With r2SCAN+U, we obtain for Zn₂FeTi₂AsP₆O₂₄ in R3, rhombohedral a mass density of 3.49 g/cm^3 and an E_hull (compound itself excluded from the hull) of 66 meV per atom.